Simulation summary

activated complex in the gas-phase protolytic reaction between SiBr4 and CH3SH that yields SiBr3SCH3 and HBr, singlet path by ωB97X-D3(BJ) -> magnitude of the imaginary frequency 373 cm-1, total Hirshfeld charge on the first reactant's atoms -0.32 e
Nb/GaN(10-10) (single adatom, bare surface), unreacted with the surface by DFT-PBEsol (remark: the same calculation in r2SCAN+rVV10 missed its lab check; the intact adatom is only metastable; the program warned about an electronic state) -> binding energy against the free atom (positive if bound) 5.44 eV
homogeneous gas-phase silylation step PtCl2(CO)2 + SiHCl3 → Pt(SiCl3)Cl(CO)2 + HCl by transition-state theory with Eckart tunneling on PBE0-D3(BJ)//ωB97X-D3(BJ) (remark: not checked against measurements; a lower saddle may exist) -> log10 of the rate constant in cm³ molecule⁻¹ s⁻¹ (100 °C, high-pressure limit) -31.7, log10 of the rate constant in cm³ molecule⁻¹ s⁻¹ (200 °C, high-pressure limit) -28.2, log10 of the rate constant in cm³ molecule⁻¹ s⁻¹ (300 °C, high-pressure limit) -26.0, log10 of the rate constant in cm³ molecule⁻¹ s⁻¹ (400 °C, high-pressure limit) -24.4
protonolysis reaction Ta(CH3O)2(CH3)Cl2(g) + CH3OH(g) → Ta(CH3O)3Cl2(g) + CH4(g) by PW6B95-D3(BJ)//ωB97X-D3(BJ) (remark: the same calculation in ωB97M-V missed its lab check on transition metals' reaction enthalpies) -> reaction enthalpy at 298 K -154.1 kJ/mol
gaseous Mg(NEt2)(OH), name: (diethylamido)(hydroxo)magnesium by CCSD(T)//ωB97X-D3(BJ) (remark: not checked against measurements) -> vertical ionization energy 7.50 eV, adiabatic ionization energy 7.27 eV, adiabatic electron affinity 0.27 eV, anion vertical detachment energy 1.00 eV
hydroxylated α-Al2O3(0001) (15.3 bridging OH/nm²), O atom (bonded to C and Ti; accepting 2 H bonds from O; one of 4 alike) of intact adsorbed Ti(OMe)4, coverage 0.73 per nm² by r2SCAN ΔSCF on r2SCAN+rVV10 geometries (remark: its lab check passed, but had no case like this) -> core-level O 1s binding energy (from the vacuum level of the adsorbate-free surface, calibrated to one measured line) 536.07 eV, core-level O 1s binding-energy shift (relative to the substrate's own line) 1.83 eV, initial-state part of the O 1s shift (relative to the substrate's own line) 1.93 eV, final-state (screening) part of the O 1s shift (relative to the substrate's own line) -0.10 eV
MgZnO2 [#26], Pd(Mg), an ordered alloy by r2SCAN with HSE06 band edges (remark: such peaks were too low in GaN) -> emission peak if radiative (electron capture at charge +1) 1.23 eV
single Ti adatom on Ti(0001) under 1.5% biaxial tensile strain by DFT-PBEsol -> distance to the nearest Ti atom (at the easiest hop's saddle) 2.51 Å, height above the clean surface's outermost atom (at the easiest hop's saddle) 1.85 Å, magnitude of its Hirshfeld spin moment (at the easiest hop's saddle) 1.09 μB